Task: estimate the HSE06 result for the Ge3≡Ge• center with its central Ge replaced by N near the interface between Al<sub>2</sub>O<sub>3</sub> and Ge(001) (interface 2 (lower Ge(001) face in contact with Al<sub>2</sub>O<sub>3</sub>), 0.5 Å into the Ge) (remark: one site in one model; not checked against measurements).
Answer: passivation reaction energy (negative if exothermic) exchanging atoms with N2 molecules and Ge (Fermi level at mid-gap of Ge) 0.73 eV